Computed values

compound & space group & system & functional & remark & result \\
\hline
reactant adduct in the vapor-phase ligand-exchange step InHCl2 + BH3 → InH2Cl + BH2Cl & - & calculated as a singlet & ωB97X-D3(BJ) & - & S_rel (298 K, 1 bar, separated reactants as zero) -142.2 J/(mol K); length of the additional In-B bond between the two reactants 2.32 angstrom; In-B MBO (additional reactant–reactant bond) 0.40; length of the additional H-B bond between the two reactants 1.29 angstrom; H-B MBO (additional reactant–reactant bond) 0.59; Hirshfeld charge of the first reactant fragment 0.20 e \\
TaSi2 & P6222 & N migration by the interstitial mechanism, in the fastest direction, within the (001) plane, under 1 bar each of NH3 and H2, as if the solution stayed dilute and no compound formed & r²SCAN+rVV10 + harmonic transition-state theory on rescaled r²SCAN geometries and vibrations & not checked against measurements; a lower path may have been missed & common logarithm of the permeability coefficient in atoms per metre per second at 100 °C -21.5; common logarithm of the permeability coefficient in atoms per metre per second at 400 °C -1.5; common logarithm of the permeability coefficient in atoms per metre per second at 800 °C 8.0 \\
β-Ga2O3 & C2/m & Al on Ga's site next to Ca on Ga's site, charge +1, spin 1, on the Ga site with 6 O at a mean 2.00 Å and the Ga site with 6 O at a mean 2.00 Å, about C1 symmetry, nucleus: Ga with 6 O at 1.93 to 2.07 Å, 2.07 Å from the atom with the most spin & hybrid DFT (HSE06) & the isotropic part lacks core polarization & gallium-69 hyperfine parameter along the principal axis of weakest coupling -21.4 MHz; gallium-69 hyperfine parameter along the principal axis of second-strongest coupling -21.8 MHz; ⁶⁹Ga principal hyperfine coupling constant (largest in magnitude) -22.5 MHz \\
HfB2 & P6/mmm & W on Hf's site & RPBE on r²SCAN geometries & not checked against measurements; may not be converged with the cell's size & solution energy of W relative to bulk W and bulk Hf 2.69 eV \\
amorphous In-Zn oxide (In:Zn = 1:5) & - & O atom (neighbours Zn at 1.92 Å (which has 4 O), Zn at 1.93 Å (4 O), Zn at 1.98 Å (4 O), Zn at 2.11 Å (5 O)), defect-free, quenched sample 6, 1 eV broadening, energy scale calibrated to ZnO's measured peak & r²SCAN with half a core hole & such values missed their lab check; a learned potential made the glass & O K-edge absorption onset at a cross section of 0.25 Mb 531.59 eV; O K-edge XAS centroid (528–548 eV) 538.81 eV; O K-edge NEXAFS peak position (1st of 4) 535.1 eV; energy of the 2nd of 4 peaks in the O K-edge XANES 537.2 eV; O K-edge absorption peak energy (3rd of 4 peaks) 540.0 eV; O K-edge XAS peak position (4th of 4 peaks) 545.7 eV \\
OH-terminated α-cristobalite SiO2(101) with 4.9 single Si-OH groups per nm² & - & band of the Hf-H stretch of HfH bonded to two Cl and two O (one mode per cell) at the reacting site after the step O-HfCl3* + H2 → O-HfHCl2* + HCl (earlier: HfCl4 binds at O-H and loses Cl as HCl), cell covering 1.6 square nanometres & r²SCAN+rVV10 & not checked against measurements; the product may have lower forms & per-cell infrared absorption intensity for light polarized normal to the surface 1.6 km/mol \\
a shorted capacitor of polar (Pca21) Hf0.5Zr0.5O2 (001) between O-ended RuO2(100) electrodes & - & 8 cation planes thick, ordered alloy, rutile RuO2 strained to fit the film, abrupt single-domain model, polarization counted from cubic fluorite, with 1/2 H added for each outermost cation at its top interface, polarized away from the top interface, planes counted from the interface that the polarization points away from & r²SCAN+rVV10 & not checked against measurements & DOS(EF) of cation plane 7 0.0025 per eV per cation; DOS(EF) of cation plane 8 0.049 per eV per cation \\
Ir (iridium) & Fm-3m & foreign Sn atom on the (111) crystal face, tin coverage of one atom per 8.1 Å of step, on unreconstructed vicinal (332) with terraces of width 12.5 Å and close-packed B steps exposing triangular microfacets & RPBE on rescaled PBEsol geometries & the same calculation in r2SCAN+rVV10 missed its lab check & step binding energy (most stable step site vs. most stable terrace site, positive if the step is favored) 0.56 eV; ΔE_step per unit step length (Sn, terrace → step) -68 meV/Å; log₁₀ of the step/terrace Boltzmann population ratio per site at 25 °C (lowest-energy site of each, dilute limit) 9.4; log₁₀ of the step/terrace Boltzmann population ratio per site at 200 °C (lowest-energy site of each, dilute limit) 6.0; log₁₀ of the step/terrace Boltzmann population ratio per site at 400 °C (lowest-energy site of each, dilute limit) 4.2 \\